DFT results

| crystal | symmetry | functional | real part of the dielectric function at 633 nm | imaginary relative permittivity (2nk) at 633 nm |
|---|---|---|---|---|
| MgPt6Zn5 | Immm | r²SCAN | -6.0 | 15 |
| Sr2Pd | C2/m | r²SCAN+rVV10 | -6.0 | 9.6 |
| Ni2Pt3Zn | P4/mmm | r²SCAN | -6.6 | 21 |
| Mo3Te4 | R-3 | r²SCAN | 11 | 12 |